First-principles data

At the PBEsol level, BaSrTi2O6 (BST 50/50) [Pmma, no. 51] (2 + 2 superlattice) shows a theoretical bandgap of 1.81 eV. Measurements on Ba0.5Sr0.5TiO3 (alloy, Pm-3m) find an optical gap of 3.96 eV (film).
At the PBE level, Ta2NbCrP4 [Pmn21] (2 + 2 superlattice) shows a theoretical bandgap of 0.00 eV.
At the HSE06@PBE level, MoWS2Te2 [P3m1] (1 + 1 superlattice) shows a theoretical bandgap of 0.78 eV.
According to PBE, Y2AlN3 [Immm, no. 71] has a theoretical bandgap of 0.70 eV.
According to PBEsol, ordered Si0.5Ge0.5 [Pmma, no. 51] (2 + 2 superlattice) has a theoretical bandgap of 0.29 eV. As measured, Si0.5Ge0.5 (alloy, amorphous) has an optical gap of 1.43 eV (film, hydrogenated a-Si,Ge:H, about 50 at.% Ge, magnetron sputtered, Tauc plot).
According to GW (G0W0 from PBE), InAlGaN3 [Pmm2, no. 25] (1 + 1 superlattice) has a theoretical bandgap of 1.85 eV.
At the PBEsol level, Li2TaNbN2Cl2 [P-6m2, no. 187] (1 + 1 superlattice) shows a theoretical bandgap of 0.00 eV.
According to r2SCAN+rVV10, a free-standing 2D crystal of CdCl2 (cadmium(II) chloride) (two layers, parallel, Cl over Cd) has a theoretical bandgap of 4.38 eV.
According to LDA, TaMoW6 [R-3m, no. 166] (1 + 1 superlattice) has a theoretical bandgap of 0.00 eV.
According to GLLB-SC, a free-standing 2D crystal of BiSbTe3 (two layers, turned 180°, Te over a deeper Te) has a theoretical bandgap of 0.94 eV.
According to LDA, a sheet of WSe2 (two layers, parallel, Se over W) has a theoretical bandgap of 1.33 eV.
According to PBEsol+D3(BJ), ordered Mg0.5Zn0.5O [P3m1, no. 156] (1 + 1 superlattice) has a theoretical bandgap of 1.65 eV. When Mg0.5Zn0.5O (alloy) is measured, the band gap is 4.5 eV (film).
According to LDA, a sheet of SnSe2 has a theoretical bandgap of 0.63 eV.
At the HSE06@PBE level, a free-standing 2D crystal of PtS2 (platinum(IV) sulfide) (two layers, parallel, S over a deeper S) (remark: doubtful: the step to a band edge, which was taken from another method's bands, may not hold here) shows a theoretical bandgap of 1.30 eV.
According to LDA (VWN), CaCdCl4 [C2/m, no. 12] has a theoretical bandgap of 3.47 eV.
At the r²SCAN level, cubic CsGeBr3 [Pm-3m] shows a theoretical bandgap of 0.69 eV.